Q: What does HSE06 ΔSCF on r²SCAN+rVV10 geometries give for an F atom (bonded to Hf of the surface) of intact adsorbed ClF3 on amorphous HfO2 surface with F at an areal density of 6.7 atoms/nm² (adsorbed at a surface density of 0.84 × 10¹⁴ per cm²) (remark: not checked against measurements; one small patch, and a learned potential made the glass; the surface is metastable, as it has a lower form; partly dissociated, with a bond stretched by over 18%; at best metastable, as a reacted form is lower)?
A: The core-level F 1s binding-energy shift (relative to F bonded to Cl in gaseous ClF3, 1.71 Å from its heavy neighbour) is -2.69 eV.

Task: estimate the r²SCAN molecular dynamics result for the recoil ejection of Al from the surface of bare (0001) surface of α-Al2O3 (initial kinetic energy 24.06 eV on the highest Al atom (Al-O bonds to the surface: 3), velocity 50° from the outward normal at a random open azimuth, 1.37 nm² cell, 0 K, one trajectory).
Answer: magnetic moment within the Al's atomic spheres (at 57.26 fs) 0.00 μB and magnetic moment within the Al's atomic spheres (at 70.93 fs) 0.05 μB

Task: estimate the TASK on r²SCAN geometries result for α-Ga2O3 (R-3c) with In/(In+Ga) = 6.25% (2.6×10²¹ cm⁻³) (neutral dopants on a regular lattice, r2SCAN cell of the dopant-free crystal, SOC off) (remark: not checked against measurements).
Answer: shift on doping of the lowest level into which the valence band edge splits -0.197 eV, spectral weight of the lowest level into which the valence band edge splits 7 %, shift on doping of the second-lowest level into which the valence band edge splits 0.021 eV and spectral weight of the second-lowest level into which the valence band edge splits 83 %

Task: estimate the r²SCAN+rVV10 with HSE06 band edges result for iodine incorporated on the tellurium sublattice in rhombohedral Bi3 Sb1 Te6 [R-3m] (ordered alloy, substitution at a 3a site surrounded by 6 bismuth atoms on average 3.26 Å away, grown to best favour this substitution, with iodine and tellurium chemical potentials of -1.06 and -0.22 eV referenced to the pure elements) (remark: not checked against measurements).
Answer: formation energy with Fermi level at valence band top (charge +1) 0.40 eV and formation energy with Fermi level in mid gap 0.75 eV